LiAgSO4 (I-4); DFT-PBEsol; average volume per atom: 13.8 Å³/atom
orthorhombic carbon ditelluride (Pbcn, #60); r2SCAN+D3(BJ) (remark: doubtful); effective mass of electrons: 0.69 m0
trigonal AuCa6Pt2 (P-31m, #162), using the Sr6Pt2Au cell parameters; DFT-PBEsol; mean nearest-neighbour distance: 2.942 Å; Ca-site bond length averaged over the 3 nearest neighbours: 3.006 Å
C6H3F3 (C2/c), at 4.5 GPa; HSE06+D3(BJ); computed band gap: 5.30 eV
monoclinic Al5Te6 (C2/m, #12); MACE-MPA-0 (machine-learned potential); average volume per atom: 26.2 Å³/atom
monoclinic BiGe2Sc3Te8 (Pm, #6), +1.5% [010] uniaxial strain, lateral dimensions fixed; rev-vdW-DF2; computed band gap: 0.00 eV
L10 CoPt (P4/mmm), +1% uniaxial strain along [001], other dimensions held; DFT-PBEsol; mean nearest-neighbour distance: 2.638 Å; minimum distance from Pt to its nearest neighbors: 2.638 Å; longest Pt–neighbour distance in the first coordination sphere: 2.656 Å
cubic AuCu (Pm-3m, #221), (001)-plane biaxial strain: -1.2%; LDA (VWN); DOS near EF (about ±0.2 eV): 0.309 states/eV per atom; average Fermi velocity: 10.63 10⁵ m/s